Task: estimate the PBEsol result for Mn3Al2Sn [Cmmm].
Answer: average DOS within approximately ±0.2 eV of the Fermi level 0.574 states/eV per atom, spin polarisation near the Fermi level -43.37 %, largest atomic spin magnetic moment 2.344 Bohr magnetons, magnetocrystalline anisotropy energy (MAE, easy axis positive) -0.082 meV atom⁻¹, K_MCA (> 0 for an easy axis) -0.945 MJ/m³ and element-resolved orbital moment for the most magnetic element 0.032 Bohr magnetons

Q: What does MS2 give for Ti2PSb [P63/mmc]?
A: The average DOS within approximately ±0.2 eV of the Fermi level is 0.338 states/eV per atom.

Q: What does LDA (VWN) give for D0a TaNi3?
A: The average DOS within approximately ±0.2 eV of the Fermi level is 0.617 states/eV per atom.

Task: estimate the PBEsol result for TaSbRh6 [P4/mmm] (-1.2% uniaxial strain along [110]).
Answer: average DOS within approximately ±0.2 eV of the Fermi level 0.602 states/eV per atom, energy difference ΔE with respect to the unstrained lattice 2.580 meV atom⁻¹ and axial stress under uniaxial loading (tensile positive) -4.855 GPa